Simulation summary

At the AM05 level, HfCo3B (Pm-3m, cubic) (remark: without LO-TO splitting) shows a top zone-centre optical mode of 722 1/cm.
At the SCAN level, NiCu (Pm-3m) shows a density of states N(E) averaged over approximately EF ± 0.2 eV of 1.313 states/eV per atom, an average Fermi velocity of 2.154 10⁵ m/s, a near-EF spin polarization of -66.06 % and a highest spin magnetic moment among all atomic sites of 0.228 μ_B.